Computed values

ordered PbS₀.₁₂₅Se₀.₈₇₅ (Pmmm); r2SCAN; lattice parameter a: 4.348 Å; lattice parameter b: 8.699 Å; unit cell dimension c: 12.33 Å